- Ti2InS (space group R3m): DFT-r2SCAN a-axis length 3.363 Å, cell length c 21.66 Å, density 5.696 g cm⁻³, mean nearest-neighbour distance 2.510 Å
- Al1 Na1 S1 Te1 (space group No. 24): DFT-PBEsol conduction-band effective mass 0.25 m₀
- Ge1 Na1 Sb1 (space group No. 186), -1% biaxial strain in the (0001) plane: vdW-DF3-opt2 strain-induced change in total energy 0.930 meV/atom, ⟨σ∥⟩ (tension positive) -0.368 GPa
- Ag2 Cs2 Hf1 S2 Se2 (space group No. 5): DFT-PBEsol aggregate compressional wave velocity VP 2.796 km/s, speed of sound (shear waves, polycrystal) 1.573 km/s, Debye temperature derived from elastic moduli 169.3 K
- N1 W1 Zr2 (space group No. 194): DFT (LDA) (remark: doubtful: it includes the strain energy of another functional's geometry) formation energy from the elements -0.81 eV atom⁻¹
- hexagonal zinc telluride (space group No. 186): DFT-PBEsol total energy per atom referenced to the zinc-blende (B3) structure 6.63 meV/atom
- Ba3 Hf3 P4 Sb2 (space group No. 2): DFT-PBEsol aggregate compressional wave velocity VP 4.016 km/s, speed of sound (shear waves, polycrystal) 2.234 km/s, Debye temperature derived from elastic moduli 250.3 K
- Cu1 Hf1 In1 Ni1 (space group No. 216), -2% biaxial strain in the (001) plane: DFT-HSE06 atomic volume 15.4 A^3/atom
- Ga1 Nb2 Pb1 Sb2 (space group No. 115): rev-vdW-DF2 (remark: doubtful: the pseudopotential, basis or grid may have caused an error) lowest zone-center optical phonon frequency (negative if imaginary) -138.4 cm-1
- Fe1 Ge3 La1 (space group No. 107), -2.25% biaxial strain in the (001) plane: DFT-HSE06 computed E_gap 0.00 eV
- Cd3 S1 Sn2 Te4 (space group No. 160): DFT-r2SCAN (remark: without LO-TO splitting) highest Γ-point phonon frequency 239 cm-1
- Ti3InAl2 (space group P4/mmm): DFT-r2SCAN a-axis length 2.883 Å, cell length c 12.28 Å, density 5.084 g cm⁻³, mean nearest-neighbour distance 2.819 Å